Q: What does PBEsol give for Zr3CuP (Cmcm, no. 63)?
A: The E_form is -0.6 eV per atom.

Q: What does PBEsol give for ordered GaP0.5Sb0.5 (P3m1, no. 156) (P3m1-type order, 38% pairs of dissimilar atoms)?
A: The E_form is -0.2 eV per atom.

Q: What does PBEsol give for Sr2Pd3Sb4 (P-4m2)?
A: The E_form is -0.7 eV per atom.

Q: What does HSE06 give for VPO5 (oxovanadium(V) phosphate) (P4/nmm, no. 129) (initialized in the P4/nmm phase) (remark: doubtful: it relaxed to a cell whose proportions differ from the given one's by over 8%)?
A: The E_form is -2.4 eV per atom.
As measured, VPO5 (phase not stated) has a formation enthalpy of -1658.5 kJ/mol, or -2.4556 eV/atom (298 K).

Q: What does r2SCAN give for Hf5Te6Se2 (C2/m, no. 12) (remark: doubtful: it includes the strain energy of another functional's geometry)?
A: The E_form is -1.1 eV per atom.

Q: What does r2SCAN give for Sr2MgBN3 (P4/mmm, no. 123)?
A: The E_form is -1.0 eV per atom.

Q: What does PBEsol give for Bi2Sn3Sb6 (R3m, no. 160)?
A: The E_form is 0.0 eV per atom.

Task: estimate the r2SCAN result for GaBiTe2 (P-1, no. 2).
Answer: E_form -0.1 eV per atom

Task: estimate the HSE06+D3(BJ) result for CS2 (carbon bisulfide) (Pbcn, no. 60) (remark: doubtful: it includes the strain energy of another functional's geometry).
Answer: E_form 0.3 eV per atom

Q: What does r2SCAN give for Mg2Fe2Ge2N (C2/m, no. 12) (remark: doubtful: it includes the strain energy of another functional's geometry)?
A: The E_form is -0.1 eV per atom.

Q: What does PBEsol give for FeVAs2O8F2 (P-1)?
A: The E_form is -1.6 eV per atom.

Q: What does SevenNet-l3i5 (machine-learned potential) give for Zr2FeAs2 (P63/mmc, no. 194) (remark: doubtful: it relaxed to a cell whose proportions differ from the given one's by over 8%)?
A: The E_form is -0.9 eV per atom.

Q: What does LDA give for Be2CuScTe4 (I-42m)?
A: The E_form is -0.4 eV per atom.

Task: estimate the LDA result for ordered Sn1.5Ge0.5C5 (R3m, no. 160).
Answer: E_form 1.3 eV per atom

Task: estimate the MACE-MPA-0 (machine-learned potential) result for PuPt3 (P4/mmm, no. 123) (remark: not the ground state).
Answer: E_form -0.8 eV per atom
In the lab, PuPt3 (Pm-3m) shows a formation enthalpy of -219 kJ/mol (298 K, Knudsen effusion mass spectrometry).

Task: estimate the LAK result for Ti3NbAl12 (Im-3m, no. 229) (remark: doubtful: it includes the strain energy of another functional's geometry).
Answer: E_form -0.4 eV per atom

Q: What does LDA give for WSe2 (tungsten(IV) selenide) (R-3m, no. 166)?
A: The E_form is -0.3 eV per atom.
Experimentally, WSe2 (P63/mmc) has a formation enthalpy of -190.2 kJ/mol (298.15 K, third-law evaluation of vapour pressures at 1173-1423 K, uncertainty 10 kJ/mol, Knudsen effusion).

Task: estimate the r2SCAN result for Mn2FeSn (P4/mmm, no. 123) (remark: doubtful).
Answer: E_form 0.0 eV per atom

Q: What does PBEsol give for AuInSn (C2/m, no. 12)?
A: The E_form is -0.2 eV per atom.

Task: estimate the PBEsol+D3(BJ)-ATM result for Ce2O2Cl5 (Cmmm, no. 65).
Answer: E_form -2.1 eV per atom

Q: What does PET-MAD-S 1.6 (machine-learned potential) give for Ra2SrAl2As4 (C2/m, no. 12)?
A: The E_form is -1.1 eV per atom.

Q: What does LAK give for Mg2Al3GaTe8 (C2) (remark: doubtful: it includes the strain energy of another functional's geometry)?
A: The E_form is -0.6 eV per atom.

Task: estimate the PBEsol+D3 result for ZnAs2Te (R3m).
Answer: E_form -0.1 eV per atom

Task: estimate the r2SCAN result for MnCo3 (R-3m, no. 166).
Answer: E_form 0.0 eV per atom

Q: What does TPSS give for In5AgSeS7 (R3m, no. 160) (remark: doubtful: it includes the strain energy of another functional's geometry)?
A: The E_form is -0.5 eV per atom.

Q: What does optB86b-vdW give for Li4CoN2 (Immm) (remark: doubtful: it includes the strain energy of another functional's geometry)?
A: The E_form is -0.3 eV per atom.

Task: estimate the SCAN result for CaGa2GeO6 (R-3, no. 148) (remark: doubtful: it includes the strain energy of another functional's geometry).
Answer: E_form -2.3 eV per atom

Q: What does PBEsol give for CdZr2Mo (P4/mmm, no. 123)?
A: The E_form is -0.1 eV per atom.

Q: What does r2SCAN give for LiCu3 (Pm-3m, no. 221)?
A: The E_form is 0.0 eV per atom.

Q: What does PBEsol give for TaTi3C2Ge2 (Pmm2, no. 25)?
A: The E_form is -0.4 eV per atom.

Q: What does r2SCAN give for Zn2Al3GaTe8 (C2)?
A: The E_form is -0.5 eV per atom.

Q: What does r2SCAN give for NiAu2 (Cmmm)?
A: The E_form is 0.1 eV per atom.